DFT results

Crystal; Space group; Case; Method; Result
orthorhombic InGaAl₃P₅; Imm2; biaxially strained by +1% in the (001) plane; r2SCAN+D3(BJ)-ATM; "lowest optical phonon at the zone centre (negative if imaginary) 69.11 cm⁻¹; mean electronic relative permittivity 8.143; long-wavelength refractive index (mean over directions) 2.854"
Mg3Y; Pm-3m; -; WC; lowest optical phonon at the zone centre (negative if imaginary) 163.9 cm⁻¹
Cs2TeO3; P321; -; DFT-PBEsol; "lowest optical phonon at the zone centre (negative if imaginary) 45.11 cm⁻¹; mean electronic relative permittivity 3.035; long-wavelength refractive index (mean over directions) 1.742; birefringence (extraordinary less ordinary index) -0.041"
LiAlSe2; I-42d; -; r2SCAN+D3(BJ)-ATM; "lowest optical phonon at the zone centre (negative if imaginary) 81.23 cm⁻¹; mean electronic relative permittivity 4.591; long-wavelength refractive index (mean over directions) 2.143; birefringence (extraordinary less ordinary index) 0.041"
monoclinic WMoAl₂; Pm; -; DFT-PBEsol; "lowest optical phonon at the zone centre (negative if imaginary) 122.0 cm⁻¹; electron-phonon coupling constant λ 0.468; electrons' mean free path at 300 K 5.570 nm"
MnSiO3; R-3; +1.6% biaxial strain in the (0001) plane; MACE-MPA-0 (machine-learned potential); lowest optical phonon at the zone centre (negative if imaginary) 164.0 cm⁻¹
tetragonal LaCo₂Ga₂B; P4/mmm; shear strain of +1.12% between the [100] and [001] directions; PET-OMat-S (machine-learned potential); lowest optical phonon at the zone centre (negative if imaginary) 110.5 cm⁻¹
orthorhombic WMo₂C₃; Amm2; -; PET-OMat-S (machine-learned potential); lowest optical phonon at the zone centre (negative if imaginary) 158.6 cm⁻¹